First-principles data

Ga2Te5 in Cmc21, +0.8% uniaxial strain along [100] by HSE06+D3 -> V/N 32.8 Å3/atom